compound, space group, case, functional, remark, result
HfSi, Pnma, Hf vacancy, r²SCAN, not checked against measurements; a lower path may exist, migration volume along a 9.7 Å^3; Vineyard prefactor for migration along a 13 THz; magnitude of the imaginary frequency at the saddle point for migration along a 2.4 THz
(110) face of bare tungsten, -, "ordered monolayer of the alcohol C18H38O (R-OH → RO* + ½ H2, R = octadecyl), 3.54 × 10¹⁴ molecules/cm², 1 per cell", BEEF-vdW on rev-vdW-DF2 geometries, not checked against measurements, SAM formation energy per molecule vs the unfunctionalized surface and gas-phase precursor (negative if exothermic) -2.34 eV; substrate work function before coating 5.06 eV